Calculated properties

At the LAK on r2SCAN geometries level, an O atom (bonded to 2 Ga and 1 Zn; 2.68 Å from the defect) at an O vacancy holding two H (charge 0; as two H on metals; the missing O was bonded to 2 In, 1 Ga and 1 Zn; nearest metals In at 2.1 Å, Zn at 2.2 Å, Ga at 2.3 Å, In at 2.6 Å and Zn at 3.0 Å) in amorphous InGaZnO4 (remark: such values missed their lab check; a learned potential made the glass) shows a quadrupole coupling C_Q of ¹⁷O of 5.31 MHz.